Computed values

PtCu<sub>3</sub>Zn(001) surface (C2/m), 16.5 Å thick layer / HSE06 hybrid DFT (remark: doubtful: it includes the strain energy of another functional's geometry) / surface energy 1.26 J/m2